| formula | symmetry | theory | remark | hole effective mass (harmonic mean over directions) [m_e] |
|---|---|---|---|---|
| Rb2CaMgSb2 | P-4m2, #115 | HSE06 hybrid DFT | doubtful | 0.800 |